Simulation summary

Task: estimate the r2SCAN result for interstitial C at the asymmetric 64° grain boundary (8 -9 1 12)/(3 2 -5 -18) in hcp Ru (site ranked 55 of 106 from the most stable by a learned potential, 0.8 solute atoms per nm²).
Answer: nearest-neighbor C-Ru distance (shortest) 1.91 Å, Bader charge on the carbon solute -0.78 e and Voronoi volume of the C solute 10.4 Å³